DFT results

the reaction RuCp2* + H* → Ru(Cp)* + CpH* on Al-terminated RuAl(100) precovered with 16.1 H per nm² (1.61 nm² cell) was studied in harmonic transition-state theory on r2SCAN+rVV10//rev-vdW-DF2 (remark: the same calculation in rev-vdW-DF2 missed its lab check on clean surfaces' barriers; the layer rearranges into a higher form than its reference, and a lower one may exist; DFT didn't follow the whole path; may be too fast, as any rise to the separated fragments isn't counted), where its 200 °C forward rate constant per site at unit coverages, log10(k/s⁻¹) equals -2.9, its 300 °C forward rate constant per site at unit coverages, log10(k/s⁻¹) equals -0.3 and its 400 °C forward rate constant per site at unit coverages, log10(k/s⁻¹) equals 1.6.
Within harmonic transition-state theory on r2SCAN+rVV10//rev-vdW-DF2, the reaction Ru(Me-amd)2* + O* → Ru(CH3NC(CH3)NCH2)(Me-amd)* + OH* on Ru(10-15) (Me-amd: N,N'-dimethylacetamidinate) (remark: the same calculation in rev-vdW-DF2 missed its lab check on barriers; the barrier may be far too high, as the path may not begin at the reactant's lowest pose) is found to have a 200 °C forward rate constant per site at unit coverages, log10(k/s⁻¹) of -5.9, a 300 °C forward rate constant per site at unit coverages, log10(k/s⁻¹) of -2.7, a 400 °C forward rate constant per site at unit coverages, log10(k/s⁻¹) of -0.4 and a log10 of the backward rate constant in site⁻¹ s⁻¹ at 300 °C and unit coverages of -2.6.
the reaction (CH3)2NNH2* → CH3N(CH2)NH2* + H* on Rh(111) precovered with 1.9 (EtCp) per nm² (1.57 nm² cell) was studied in harmonic transition-state theory on r2SCAN+rVV10//rev-vdW-DF2 (remark: the same calculation in rev-vdW-DF2 missed its lab check on clean surfaces' barriers; the slab's lower magnetic state isn't used; may be too fast, as any rise to the separated fragments isn't counted), where its decadic logarithm of the forward rate coefficient in s⁻¹ at 200 °C equals 6.7, its decadic logarithm of the forward rate coefficient in s⁻¹ at 300 °C equals 7.8 and its decadic logarithm of the forward rate coefficient in s⁻¹ at 400 °C equals 8.6.
Within harmonic transition-state theory on optB88-vdW//rev-vdW-DF2, the reaction Ir(MeCp)(cod)* → Ir(cyclo[C(CH2)CHCHCHCH])(cod)* + H* on Ir(111) precovered with 5.6 NH per nm² (1.61 nm² cell, cod: 1,5-cyclooctadiene) (remark: the same calculation in rev-vdW-DF2 missed its lab check on clean surfaces' barriers; the layer has a lower arrangement that the search missed; the barrier may be too high, as the path starts above the reactants' lowest state; the search may have missed a lower arrangement of the layer; may be too fast, as any rise to the separated fragments isn't counted) is found to have a decadic logarithm of the forward rate coefficient in s⁻¹ at 200 °C of -0.7, a decadic logarithm of the forward rate coefficient in s⁻¹ at 300 °C of 1.7 and a decadic logarithm of the forward rate coefficient in s⁻¹ at 400 °C of 3.3.
Within harmonic transition-state theory on r2SCAN+rVV10//rev-vdW-DF2, the reaction HCOOH* → CHOH* + O* on Mo(321) precovered with 7.2 Cl per nm² (1.11 nm² cell) (remark: the same calculation in rev-vdW-DF2 missed its lab check on clean surfaces' barriers; the layer rearranges into a higher form than its reference, and a lower one may exist) is found to have a decadic logarithm of the forward rate coefficient in s⁻¹ at 200 °C of 9.1, a decadic logarithm of the forward rate coefficient in s⁻¹ at 300 °C of 9.8, a decadic logarithm of the forward rate coefficient in s⁻¹ at 400 °C of 10.3 and a log10 of the backward rate constant in site⁻¹ s⁻¹ at 300 °C and unit coverages of 0.4.
Within harmonic transition-state theory on r2SCAN+rVV10//rev-vdW-DF2, the reaction Cu(Me-amd)* → Cu* + Me-amd* on Al-terminated θ-CuAl2(001) precovered with 2.7 CH3CH(CH2)CH3 per nm² (1.46 nm² cell, Me-amd: N,N'-dimethylacetamidinate) (remark: the same calculation in rev-vdW-DF2 missed its lab check on clean surfaces' barriers; the surface itself rearranges; the saddle has no imaginary mode on a rigid slab; the search may have missed a lower arrangement of the layer; may be too fast, as any rise to the separated fragments isn't counted) is found to have a decadic logarithm of the forward rate coefficient in s⁻¹ at 200 °C of 10.9, a decadic logarithm of the forward rate coefficient in s⁻¹ at 300 °C of 11.1 and a decadic logarithm of the forward rate coefficient in s⁻¹ at 400 °C of 11.3.